Calculated properties

- O1-NiO2 (P-3m1), -1.5% uniaxial strain along [0001]: DD-r2SCANH calculated smallest direct gap 2.479 eV